Simulation summary

r²SCAN gives C2N2SrZr3(01-15) surface (R-3m) a work function of 1.91 eV.